DFT results

Q³ α-cristobalite SiO2(101) surface (4.9 SiOH nm⁻²), band of the bend of OH bonded to Si (mixed with the rock of CH3 bonded to N; the higher in wavenumber of 2 such; one mode per cell) at the reacting site after the step O-HfCl3* + MeNH2 → O-HfCl2(NHMe)* + HCl (earlier: HfCl4 binds at O-H and loses Cl as HCl), A_cell = 1.6 nm² by GGA-PBEsol (remark: such values missed their lab check in r2SCAN+rVV10; another conformer than in r2SCAN+rVV10; the product may have lower forms) -> harmonic vibrational frequency 1172 cm-1